Simulation summary

ZrO2 in the monoclinic P21/c structure, cation sublattice 12.5% occupied by V and 3.12% vacant to compensate the dopant charge, zero stress, one Zr27V4O64 special quasirandom structure (SQS) by GGA-PBEsol (remark: not checked against measurements) => mean optical permittivity 5.55
C-doped tetragonal Hf0.5Zr0.5O2 (P42/nmc) with 3.12% of the cation sites substituted, zero stress, one Zr16Hf15CO64 special quasirandom structure (SQS) by r²SCAN (remark: not checked against measurements; the tetragonal cell is distorted, and is tetragonal only on average) => mean optical permittivity 4.79
Pca2₁ Hf0.5Zr0.5O2 with 12.5% Nb on cation sites and 6.25% N on anion sites, zero stress, one Hf14Zr14Nb4O60N4 special quasirandom structure (SQS) by HSE (remark: not checked against measurements) => mean optical permittivity 4.93
dual cation-doped m-ZrO2 (P21/c) with Al on 6.25% and Ce on 3.12% of cation sites and charge-compensating vacancies on 1.56% of O sites, zero stress, one Zr29Al2CeO63 special quasirandom structure (SQS) by LDA (remark: not checked against measurements) => mean optical permittivity 5.28
tetragonal (P42/nmc) Hf0.5Zr0.5O2 with Sc on 6.25% of the cation sites, compensating vacancies on 1.56% of the O sites and uncompensated vacancies on 1.56% of the O sites, stress-free, one quasi-random Hf15Zr15Sc2O62 cell by GGA-PBEsol (remark: not checked against measurements; the tetragonal cell is distorted, and is tetragonal only on average) => mean optical permittivity 5.54
t-ZrO2 (P42/nmc), epitaxial constraint: polar phase (111), biaxial strain +3%, orientation chosen by lowest energy for this phase by GGA-PBEsol (remark: not checked against measurements; the tetragonal cell is distorted, and is tetragonal only on average; the atoms moved further after the cell was relaxed, which leaves some stress) => mean optical permittivity 5.36
P42/nmc Hf0.5Zr0.5O2 containing 3.12 cation% Ca, compensating O vacancies on 1.56% and further uncompensated O vacancies on 3.12% of the O sites, zero stress, one Zr16Hf15CaO61 special quasirandom structure (SQS) by LDA (remark: not checked against measurements) => mean optical permittivity 5.87
monoclinic (P21/c) ZrO2 with Se on 1.56% of the anion sites, fully relaxed Zr32O63Se supercell by r²SCAN (remark: not checked against measurements) => mean optical permittivity 5.03